{"formula": "CoNiAgAl₃", "sg": "P4mm, No. 99", "xc": "HSE", "remark": "doubtful: it includes the strain energy of another functional's geometry", "energy relative to the I4/mmm ordering with 100% unlike pairs [meV per atom]": -91.07}
{"formula": "Sc₃IrRhPb", "sg": "I4/mmm, No. 139", "case": "I4/mmm order with 80% unlike pairs", "xc": "PET-OMat-S (machine-learned potential)", "energy relative to the I4/mmm ordering with 100% unlike pairs [meV per atom]": 0.705}